compound	symmetry	theory	electron effective mass m* [m₀]	observed
silver monoiodide (AgI)	Pc	r2SCAN+D4	0.26	AgI (phase not stated): electron mass = 0.53 m_e (weighted average over directions)
CsMo2SbO8	Pcc2	r2SCAN	3.97	-
CuSnTaS5	P21/m	r2SCAN	0.62	-
thallium metaniobate (TlNbO3)	R-3	r2SCAN+U+rVV10	1.23	-